Calculated properties

When gold incorporated on the tantalum sublattice in LiNbO3-type lithium tantalate is calculated with r²SCAN (remark: the spin is unsure), the unpaired-spin count for q = +3 is 3, the unpaired-spin count for q = +2 is 2, the unpaired-spin count for q = +1 is 1, the unpaired-spin count for q = 0 is 0.0, the unpaired-spin count for q = -1 is 1 and the unpaired-spin count for q = -3 is 1.